{"formula": "BaRh2In", "sg": "P6_3/mmc", "xc": "PBEsol", "elastic constant C33 [GPa]": 89.08, "elastic constant C44 [GPa]": 10.58, "Poisson's ratio (Hill average)": 0.327, "longitudinal speed of sound in a polycrystal [km/s]": 3.699, "transverse speed of sound in a polycrystal [km/s]": 1.876, "elastic Debye temperature [K]": 213.7}